{"formula": "HfTi₂NiSi₄", "sg": "Pm", "xc": "PBEsol", "lattice constant a [Å]": 5.050, "lattice parameter b [Å]": 3.682, "c-axis length [Å]": 6.239, "volumetric mass density [g/cc]": 6.428, "mean nearest-neighbour distance [Å]": 2.438, "angle between the a and c axes of the conventional cell [degrees]": 97.56}
{"formula": "ordered Cd₀.₂₅Zn₀.₇₅Se", "sg": "P4̄3m", "xc": "GLLB-SC", "hole effective mass (harmonic mean over directions) [m₀]": 0.271}